Calculated properties

Si-N bond breaking by acid hydrolysis (H<sub>3</sub>O⁺ in water, Si3N4 cluster model Si(NH<sub>2</sub>)<sub>3</sub>-NH<sub>2</sub>), 4 extra explicit H2O, [etchant] = 1 M, associative pathway
functional: LC-ωPBE-D3(BJ)/SMD//B3LYP-D4
remark: this method missed its lab check; ωB97M-V's Si-N barriers are far below those from measured etch rates
Gibbs energy of activation at 25 °C taken as the largest increase from the reactants or any preceding minimum: 41.3 kJ mol⁻¹
log10(k<sub>Eyring</sub>/s⁻¹) per bond at 25 °C with 1 mol/L etchant: 5.6

cubic Y2O3 (space group Ia-3), Mn on Y's site, on the Y site with 6 O neighbours at a mean 2.28 Å, net spin 4 μB at charge 0 and 5 μB at charge -1
functional: HSE06
generalised configuration coordinate offset ΔQ between the 0 and -1 charge states: 3.10 amu^½ Å
maximum ionic displacement between the 0 and -1 charge states: 0.30 Å

α-cristobalite SiO<sub>2</sub>(101) surface with 4.9 single silanol groups per nm², O atom (in C7H9MgO3; bonded to C and O; one of 2 alike) of the adsorbed product of the step O-Mg(EtCp)* + O3 → O-Mg(EtCpO3)* (earlier: Mg(EtCp)2 binds at O-H and loses EtCp as EtCpH), adsorbate coverage of 0.61 per nm²
functional: r2SCAN+rVV10
remark: the product may have lower forms
internuclear distance of the oxygen-carbon bond: 1.44 Å
length of the O–O bond: 1.45 Å
z − z(top heavy atom of the adsorbate-free surface): 3.3 Å

amorphous indium zinc oxide with an atomic In:Zn ratio of 2:1, In atom (neighbours O at 2.12, 2.14, 2.15, 2.18, 2.22 and 2.37 Å; nearest metal Zn at 2.88 Å), defect-free, melt-quenched sample 4
functional: r2SCAN ΔSCF
remark: not checked against measurements; a learned potential made the glass
In 3d chemical shift in binding energy, referenced to the average of all In sites in the defect-free film: -0.23 eV

(-111)-oriented monoclinic HfO<sub>2</sub> with a hydroxylated surface holding 2.3 terminal OH, 2.3 bridged OH and 2.3 H<sub>2</sub>O per square nanometre, O atom (in C9H21O3Ti; bonded to C and Ti; one of 2 alike) of the adsorbed product of the step O-H* + Ti(OiPr)4 → O-Ti(OiPr)3* + iPrOH, adsorbate coverage of 0.76 per nm²
functional: r2SCAN on r2SCAN+rVV10 geometries
remark: the product may have lower forms
atoms-in-molecules (AIM) charge on O in the ground state: -1.11 e
O Bader charge (core-hole state, incl. hole charge): -0.69 e
increase in the adsorbate's Bader electron population with the core hole (an overestimate of the charge transfer): 0.22
max–min spread in initial-state O 1s chemical shifts among like atoms: 0.07 eV

WO<sub>2</sub>Cl<sub>2</sub> adsorbed on the silicon-terminated (112) face of tetragonal WSi<sub>2</sub> already covered with 8.0 chlorine atoms per square nanometer, in-plane cell area 1.24 nm²
functional: r2SCAN+rVV10//rev-vdW-DF2
remark: the same calculation in rev-vdW-DF2 missed its lab check on clean surfaces; the surface itself rearranges; the layer rearranges into a higher form than its reference, and a lower one may exist; an adsorbed state may be short-lived; it may split as it lands; the layer has a lower arrangement that the search missed; may include a further rebuilding of the surface
change in adsorption energy relative to the clean surface (positive = weaker binding): 2.16 eV

polar orthorhombic (Pca21) HfO2 with Sc on 6.25% of the cation sites and V on 6.25% of the cation sites, stress-free, one quasi-random Hf28Sc2V2O64 cell, single domain, axis 1 the long one and 3 along the polarization as counted from fluorite
functional: r2SCAN+rVV10
remark: not checked against measurements; uncertain, as one strain is very soft
piezoelectric modulus d<sub>33</sub>: -3.4 pm/V
piezoelectric modulus d<sub>31</sub>: -15.8 pm/V
piezoelectric modulus d<sub>32</sub>: -3.4 pm/V
piezoelectric modulus d<sub>15</sub>: -5.7 pm/V
piezoelectric modulus d<sub>24</sub>: 7.1 pm/V

adsorbate-free (100) surface of Si<sub>0.5</sub>Ge<sub>0.5</sub> with p(2×2)-ordered tilted dimers, N atom (bonded to 2 H and N, and to Si of the surface) of intact adsorbed N2H4, adsorbate coverage of 0.82 per nm²
functional: PBEsol ΔSCF on r2SCAN+rVV10 geometries
remark: not checked against measurements; one random arrangement of the alloy
N 1s core-level shift with respect to N bound to 2 H and another N in gaseous N<sub>2</sub>H<sub>4</sub>: 0.85 eV

gaseous BMe(OH)2, name: dihydroxy(methyl)borane
functional: binary-encounter-Bethe (BEB) theory on Hartree-Fock orbitals with an ωB97M-V threshold
remark: this method missed its lab check
σ<sub>max</sub> (total electron-impact ionization): 7.78 Å²

a-InGaZnO (In:Ga:Zn = 1:3:2), O atom (bonded to 1 In, 2 Ga and 1 Zn at 1.96 to 2.16 Å), defect-free, melt-quenched sample 8
functional: HSE06 on r2SCAN geometries
remark: such values missed their lab check; a learned potential made the glass
NQCC C_Q for ¹⁷O: -3.13 MHz

excess Y atom in non-crystalline TaC, relaxed from the largest voids, site-averaged
functional: PBEsol on r2SCAN geometries
remark: not checked against measurements; a learned potential made the glass; an estimate, as the glass settled further at some sites; the glass settled further at some sites
solution energy relative to bulk Y: -1.55 eV

process WOF<sub>4</sub>(AsH<sub>3</sub>)(g) + e⁻ → WF<sub>4</sub>(AsH<sub>3</sub>)(g) + O⁺(g) + 2e⁻
functional: CCSD(T)//ωB97X-D3(BJ)
remark: not checked against measurements; a large triples correction
thermochemical reaction threshold ΔE(0 K): 20.80 eV

CuAu-ordered GaAlAs2 (space group P-4m2), Re on Al's site, an ordered alloy
functional: r²SCAN
remark: the spin is unsure
on-site magnetic moment of Re in the -1 charge state, integrated over the PAW sphere: 0.48 Bohr magnetons

thermal ALD Cu on Cu(111), pulse sequence [CuI]3 → H<sub>2</sub>O, doses: 10 Pa for 2 s then 100 Pa for 10 s, with 5 s purges
functional: a mean-field microkinetic model on rev-vdW-DF2 (worse than guessing on published processes)
remark: this model missed its lab check; growth may be false or begin too cold, as the functionals may put it too far downhill; no growth of Cu
net Cu GPC at 200 °C: 0.00 atoms/nm²
net Cu GPC at 300 °C: 0.14 atoms/nm²

reactant complex of the gas-phase oxygen transfer Rh(EtCp) + N2O → RhO(EtCp) + N2, on the triplet surface
functional: ωB97M-V//ωB97X-D3(BJ)
remark: not checked against measurements
relative enthalpy at 298 K (vs. separated reactants): -60.8 kJ mol⁻¹

amorphous indium gallium oxide with an atomic In:Ga ratio of 2:1, Ga atom (bonded to 4 O; to 5 O without the defect; 2.15 Å from the defect) at an O vacancy (charge +2; the missing O was bonded to 2 In and 2 Ga; nearest metals In at 2.1 Å, Ga at 2.2 Å, In at 2.2 Å, Ga at 2.5 Å and Ga at 3.7 Å)
functional: LAK on r2SCAN geometries
remark: such values missed their lab check; a learned potential made the glass
⁷¹Ga NMR quadrupolar coupling parameter C_Q: 19.4 MHz

an extra Ag atom in hydrogenated amorphous silicon nitride (SiN:H) with 20% H, Fermi level at mid-gap
functional: DD-PBE0 on r2SCAN geometries
remark: not checked against measurements; the glass is a bond-switching model; the guest binds to a flaw of the glass in some cells
minimum-energy charge state q: 1 e

Al(N(CH3)2)3 adsorbed on Al-terminated RuAl(100) precovered with 11.2 F per nm², 1.61 nm² cell
functional: optB88-vdW//rev-vdW-DF2
remark: the same calculation in rev-vdW-DF2 missed its lab check on clean surfaces; the layer rearranges into a higher form than its reference, and a lower one may exist; the search may have missed a lower arrangement of the layer
binding energy to the surface (negative if bound): -3.46 eV

TiSi<sub>2</sub> (space group Cmcm, No. 63), one S atom captured by the Si monovacancy, minimum-energy V_Si site, local environment of S: 8 Si, 4 Ti
functional: r²SCAN
minimum S-Si distance: 2.59 Å
minimum S-Ti distance: 2.60 Å
distance from S to the nearest ideal Si lattice site (vacant): 0.01 Å

W diffusion along the Σ5 (310)[001] symmetric tilt grain boundary in bcc Mo
functional: GGA-PBEsol
remark: the same calculation in r2SCAN missed its lab check
diffusion barrier of the W_MoV_Mo pair along [001]: 1.45 eV
diffusion barrier of the W_MoV_Mo pair along [1-30]: 1.65 eV
activation energy for migration of the W interstitial or interstitialcy along [001]: 0.85 eV
activation energy for migration of the W interstitial or interstitialcy along [1-30]: 1.38 eV

diamond (C), Pd<sub>C</sub>, spin magnetic moments of 0 and 1 μB in charge states +2 and +1, respectively
functional: HISS
remark: such values missed their lab check
lattice relaxation energy in charge state +2, starting from the relaxed structure of charge state +1: 0.30 eV
Huang–Rhys factor in charge state +2, starting from the geometry of charge state +1: 8.3
effective phonon energy ħΩ in charge state +2, along the +2/+1 configuration coordinate: 36 meV
lattice relaxation energy in charge state +1, starting from the relaxed structure of charge state +2: 0.32 eV
Huang–Rhys factor in charge state +1, starting from the geometry of charge state +2: 8.6
effective phonon energy ħΩ in charge state +1, along the +2/+1 configuration coordinate: 37 meV

aqueous conversion of [Sc(C2O4)(OH)(H2O)4] (pentagonal bipyramidal, singlet, ligand bound by 2 carboxyl O) to [Sc(C2O4)(OH)(H2O)3] (octahedral, singlet, ligand bound by 2 carboxyl O), balanced by liquid water; ligand, in any protonation state: oxalate
functional: ωB97M-V/SMD//B3LYP-D4 with no outer waters
remark: not checked against measurements
ΔG°(25 °C): -4.7 kJ mol⁻¹

excess Au atom in non-crystalline HfO<sub>2</sub>, q = +3, average of the lowest-energy sites of the cells
functional: r²SCAN
remark: a learned potential made the glass
q<sub>Bader</sub>(Au): 1.15 e
total magnetization: 0.0 Bohr magnetons

pristine (111) facet of Pt, ordered monolayer of the phosphonic acid C11H25O3P (R-PO(OH)2 → RPO3H* + ½ H2, R = undecyl), packing density 3.75 molecules/nm², 1 per supercell
functional: optB88-vdW on rev-vdW-DF2 geometries
remark: not checked against measurements; noisy by about 0.05 eV
work function Φ of the uncoated substrate: 6.00 eV

amorphous indium zinc oxide with an atomic In:Zn ratio of 1:2, Zn atom (bonded to 4 O and 1 H; to 4 O without the defect; 2.12 Å from the defect) at interstitial H (charge -1; as H on metal; nearest metals Zn at 1.6 Å, In at 1.9 Å, Zn at 2.1 Å, Zn at 2.6 Å and Zn at 3.2 Å)
functional: r²SCAN
remark: such values missed their lab check; a learned potential made the glass; usually not the lowest form at this charge
C_Q(⁶⁷Zn): -19.7 MHz
quadrupolar asymmetry parameter η<sub>Q</sub>: 0.38

a single Co adatom on Ru(0001) with Cr in a quarter of its top layer
functional: GGA-PBEsol
remark: not checked against measurements; the added element's arrangement is assumed
adatom migration barrier for hopping in the most favourable direction: 0.402 eV

WC (space group P-6m2), Sc on W's site, rich limits set by the pure elements or spontaneous vacancies, ignoring other compounds
functional: RPBE on r2SCAN geometries
remark: not checked against measurements; may not be converged with the cell's size
dissolution energy of Sc from bulk Sc (W-rich): 1.76 eV
dissolution energy of Sc from bulk Sc (C-rich): 1.35 eV

amorphous indium gallium oxide with an atomic In:Ga ratio of 1:1, O atom (bonded to 3 In and 1 Ga; to 2 In and 1 Ga without the defect; 3.78 Å from the defect) at an O vacancy (charge +2; the missing O was bonded to 3 In and 1 Ga; nearest metals In at 2.3 Å, Ga at 2.4 Å, In at 2.6 Å, In at 2.8 Å and In at 3.8 Å)
functional: r²SCAN
remark: such values missed their lab check; a learned potential made the glass
NQCC C_Q for ¹⁷O: -3.08 MHz
quadrupolar asymmetry parameter η<sub>Q</sub>: 0.51

alpha-Al<sub>2</sub>O<sub>3</sub>, C<sub>O</sub>-Y<sub>Al</sub> associate, ground-state configuration in each charge state
functional: r²SCAN
remark: the supercell may bias an open shell's anisotropy; not checked against measurements
lowest principal elastic dipole moment at charge 0 (positive sign: defect expands the lattice): 21.5 eV
P<sub>2</sub> (q = 0), elastic dipole tensor eigenvalue with P<sub>1</sub> ≤ P<sub>2</sub> ≤ P<sub>3</sub> (positive for expansion): 28.5 eV
elastic dipole tensor, max. principal value (q = 0, > 0 for expansion): 37.7 eV

low-density amorphous InGaZnO<sub>4</sub> (4.75 g/cm³), Ga atom (bonded to 5 O; to 4 O without the defect; 2.41 Å from the defect) at interstitial H (charge +1; as a hydroxyl; nearest metals Ga at 2.4 Å, Zn at 2.6 Å, In at 2.7 Å, Ga at 3.2 Å and Zn at 3.3 Å)
functional: HSE06 on r2SCAN geometries
remark: such values missed their lab check; a learned potential made the glass; includes a lasting rearrangement of the glass
⁷¹Ga NMR quadrupolar coupling parameter C_Q: -30.8 MHz

V/W(100) (single adatom)
functional: r2SCAN+rVV10
remark: the program warned about an electronic state; the slab's magnetism may be an artefact
energy change on exchange with a top-layer atom: 0.042 eV

IrAl (space group Pm-3m), free-standing 2.44 nm diameter [100] nanowire, 104 atoms per repeat, as Al52Ir52
functional: RPBE on rescaled r2SCAN geometries
remark: this method missed its lab check on elements' work functions
WF: 4.18 eV